First-principles data

| crystal | space group | system | theory | remark | result |
|---|---|---|---|---|---|
| Ag1 C1 N1 O1 | Cmcm, no. 63 | Fe_Ag center, 1 in 8 | LDA+U | - | net spin magnetic moment per cell 3 μB; maximum local spin moment 3.184 μB |
| Sc3Hf5P8 | R-3m | - | TPSS | - | average DOS within approximately ±0.4 eV of the Fermi level 0.345 states/eV per atom |
| Au1 Te4 Y5 | I4/m, no. 87 | (001) facet, 9.1 Å film | HSE06 | doubtful: it includes the strain energy of another functional's geometry | E_surf 0.55 J m⁻² |
| Al7As4Sb3 | Cm | neutral Sb-on-As antisite (site 1 of 4), 28-atom cell, from the pure elements | r2SCAN | - | defect formation enthalpy ΔHf 0.73 eV |
| Mg2Cd2AsSe2I | P1 | - | PBEsol | - | formation energy -0.69 eV atom⁻¹ |
| Cu2 Ni1 Zn3 | P3̄m1, no. 164 | - | HSE06 | doubtful: it includes the strain energy of another functional's geometry | formation energy -0.15 eV atom⁻¹ |
| As4 Fe1 | C2/m, no. 12 | (010) facet, 11.2 Å film | HSE06 | - | net magnetic moment μ 0.27 μB per atom |
| LiSc2Ni | P4/mmm | - | PBEsol | - | average DOS within approximately ±0.4 eV of the Fermi level 0.877 states/eV per atom |
| Co2AlSi2 | P-3m1 | As substituting for Co, 16.7% As | MS-PBEl | - | average DOS within approximately ±0.4 eV of the Fermi level 0.333 states/eV per atom |
| Ag1 Ba1 Ga1 Mg1 | R3m, no. 160 | - | HSE06 | - | average DOS within approximately ±0.4 eV of the Fermi level 0.518 states/eV per atom |
| F6 Mg1 Mn2 | R3̄, no. 148 | (0001) facet, 15.2 Å film | r2SCAN+rVV10 | doubtful: the cell's symmetry or starting geometry may have kept it from a lower structure | E_surf 0.45 J m⁻² |
| Cu5 Rh1 | C2/m, no. 12 | - | HSE06 | doubtful: it includes the strain energy of another functional's geometry | formation energy 0.01 eV atom⁻¹ |